Calculated properties

When O interstitial at the asymmetric Σ33 (2̄ 1̄3 5)/(3̄ 3̄ 2) grain boundary in bcc Mo (misorientation angle 33.6°) (90 sites prescreened with a machine-learned potential, this one at rank 57 from the most stable, 0.72 solute atoms per square nanometre) is calculated with RPBE (remark: not checked against measurements), the binding energy relative to the solute's most stable bulk Mo site, negative when bound is -0.84 eV.